DFT results

monoclinic NbGaO$_{4}$ (C2/m, #12), V$_{\mathrm{O}}^{×}$ defect; r2SCAN; change in net magnetic moment per vacancy: 0.00 μB